DFT results

With DFT-PBEsol, we obtain for SrAu2AgGe (space group Imm2) (remark: without LO-TO splitting) an ω_max(Γ) of 208 cm⁻¹. Calculations on K2NiCl4 (space group P4/mmm) with DFT (LDA) yield a bulk modulus B of 20 GPa. Calculations on Cs2SeF2Cl4 (space group I4/mmm, No. 139) with r2SCAN+D3(BJ)-ATM yield a static dielectric constant κ of 6.9. With DFT-PBEsol, we obtain for SrMo2Si2C (space group P4/mmm, No. 123) an in-plane ρ0 × λ (⊥ c) of 12.80 10⁻¹⁶ Ω m², a c-axis resistivity–mean free path product of 37.61 10⁻¹⁶ Ω m², a Poisson's ratio νH in the Hill approximation of 0.228, a speed of sound (longitudinal, polycrystalline) of 7.020 km s⁻¹, a transverse acoustic velocity vT in polycrystalline form of 4.165 km s⁻¹ and an elastic Debye temperature θD of 543.1 K. Calculations on γ′-TiCo3 (+1.5% biaxial strain in the (001) plane, other dimensions held) with SOGGA yield a lowest zone-center optical phonon frequency (negative if imaginary) of 181.3 cm⁻¹. With PBEsol+D3(BJ), we obtain for inverse perovskite Sr3PbO a lowest zone-center optical phonon frequency (negative if imaginary) of 76.07 cm⁻¹. Calculations on ScAuS2 (space group R-3m, No. 166) with AM05 yield an orientationally averaged effective hole mass (harmonic average) of 0.392 m_e. With DFT-PBEsol, we obtain for Si7C (space group I-42m, No. 121) (at 5 GPa) a lowest zone-center optical phonon frequency (negative if imaginary) of 143.2 cm⁻¹, an average κL at 300 K of 72.61 W/(m·K), a phonon thermal conductivity perpendicular to the c-axis at 300 K of 76.97 W/(m·K), a c-axis lattice thermal conductivity at 300 K of 63.90 W/(m·K) and a direction-averaged lattice contribution to the thermal conductivity at 300 K with every element isotopically pure of 75.70 W/(m·K).